Simulation summary

A neutral H interstitial in Al8 As1 P7 (Pm, monoclinic) (32-atom cell) was studied in HSE, where its calculated widest gap in the density of states around EF equals 1.456 eV and its calculated energy gap between occupied and unoccupied states equals 0.000 eV.
the Br1 Mg1 Sb1 Se2(100) surface (C2/m, monoclinic) (13.0 Å film) was studied in HSE, where its calculated Eg (direct) equals 1.699 eV.